DFT-r2SCAN predicts that Zn$_2$PdBa (No. 166) has a formation energy of -0.46 eV atom⁻¹.